DFT results

With LAK on r²SCAN geometries, we obtain for an O atom (bonded to 2 In and 1 Ga; 2.83 Å from the defect) at interstitial H (charge -1; as H on metal; nearest metals Zn at 1.7 Å, In at 1.8 Å, Zn at 2.9 Å, Ga at 3.2 Å and In at 3.4 Å) in InGaZnO4 quenched into the amorphous state at 270 K ps⁻¹ (remark: such values missed their lab check; a learned potential made the glass; usually not the lowest form at this charge; includes a lasting rearrangement of the glass) a ¹⁷O quadrupolar coupling constant C_Q of 4.26 MHz.